Simulation summary

| crystal | space group | case | theory | result |
|---|---|---|---|---|
| WMo2 | #164 | - | r2SCAN | lattice constant a 4.468 Å; lattice constant c 2.737 Å |
| FeSb2 | - | (001)-oriented film, thickness: approx. 8 Å | PBE | lattice constant a 5.757 Å; lattice constant b 6.512 Å; mean distance to the nearest neighbour 2.523 Å; height between the outermost atoms 6.511 Å |
| Cd5S2SeTe2 | #8 | I_S (site 2 of 2), 1 in every 6 substituted | r2SCAN | lattice constant a 7.708 Å; lattice constant b 4.447 Å; lattice constant c 18.27 Å; mean distance from the doped site to its 4 nearest neighbours 3.081 Å; change in volume per atom 3.946 % |
| Cd2Zn3Se4Te | Imm2 | - | PBE | lattice constant a 4.229 Å; lattice constant b 4.248 Å; lattice constant c 30.20 Å; density 5.292 g/cm³; mean distance to the nearest neighbour 2.575 Å; shortest distance between two atoms 2.510 Å |